Computed values

triclinic Sc₄Zr₃O₁₂ in P1, No. 1, CB electrons by HSE06 + spin-orbit coupling -> Seebeck coefficient at 300 K (doping 1e+18 per cm³) -649 μV/K, Seebeck coefficient at 300 K (doping 1e+19 per cm³) -451 μV/K, Seebeck coefficient at 300 K (doping 1e+20 per cm³) -255 μV/K, Seebeck coefficient at 300 K (doping 1e+21 per cm³) -87 μV/K
hexagonal NaBaPdH₃ in P6₃/mmc, No. 194, valence-band holes by r2SCAN + spin-orbit coupling -> Seebeck coefficient at 300 K (doping 1e+18 per cm³) 576 μV/K, Seebeck coefficient at 300 K (doping 1e+19 per cm³) 379 μV/K, Seebeck coefficient at 300 K (doping 1e+20 per cm³) 191 μV/K, Seebeck coefficient at 300 K (doping 1e+21 per cm³) 55 μV/K